Task: estimate the B2GP-PLYP-D3(BJ)//ωB97X-D3(BJ) result for the gas-phase ion-pair formation e⁻ + Rh(CO)(CNMe) → Rh(CO)⁺ + CNMe⁻ (as loosely held pieces) + e⁻ (CNMe: methyl isocyanide) (remark: not checked against measurements).
Answer: minimum energy thermochemically required for the reaction at 0 K 10.07 eV

Q: What does r2SCAN-D4//ωB97X-D3(BJ) give for the gas-phase electron-impact dissociative ionization TeO₂Cl₂ + e⁻ → O⁺ + TeOCl₂ + 2e⁻ (remark: not checked against measurements)?
A: The minimum energy thermochemically required for the reaction at 0 K is 15.79 eV.

Q: What does CCSD(T)//ωB97X-D3(BJ) give for the gas-phase dissociative electron attachment e⁻ + ZnMe2 → ZnMe + CH3⁻ (remark: not checked against measurements)?
A: The minimum energy thermochemically required for the reaction at 0 K is 3.18 eV.

Task: estimate the ωB97M-V//ωB97X-D3(BJ) result for the gas-phase dissociative electron attachment e⁻ + AlMe2Cl → AlMeCl + CH3⁻ (remark: not checked against measurements).
Answer: minimum energy thermochemically required for the reaction at 0 K 3.58 eV

Q: What does PBE0-D3(BJ)//ωB97X-D3(BJ) give for the gas-phase dissociative ionization e⁻ + Ni(PF3)3 → Ni(PF3)2⁺ + PF3 + 2 e⁻ (remark: not checked against measurements; the double hybrid and the other functionals disagree)?
A: The minimum energy thermochemically required for the reaction at 0 K is 8.80 eV.

Q: What does PBE0-D3(BJ)//ωB97X-D3(BJ) give for the gas-phase dissociative electron attachment e⁻ + ZnCl(OiPr) → Zn(OiPr) + Cl⁻ (remark: not checked against measurements)?
A: The minimum energy thermochemically required for the reaction at 0 K is 0.90 eV.

Q: What does ωB97M-V//ωB97X-D3(BJ) give for the gas-phase dissociative ionization e⁻ + Si(OMe) → Si + OCH3⁺ (rearranged) + 2 e⁻ (remark: not checked against measurements)?
A: The minimum energy thermochemically required for the reaction at 0 K is 11.71 eV.

Task: estimate the PBE0-D3(BJ)//ωB97X-D3(BJ) result for the gas-phase dissociative ionization e⁻ + SiH(NMe2)2 → Si(NMe2)2⁺ + H + 2 e⁻ (remark: not checked against measurements).
Answer: minimum energy thermochemically required for the reaction at 0 K 9.27 eV